Q: What does r2SCAN+rVV10 give for SrNaI2Br (space group P21/m, #11)?
A: The electrons per atom (filled shells, I 5p) is 5.7, the band centre from the valence band top (filled shells, I 5p) is -1.04 eV, the electrons per atom (filled shells, Br 4p) is 5.8 and the band centre from the valence band top (filled shells, Br 4p) is -1.92 eV.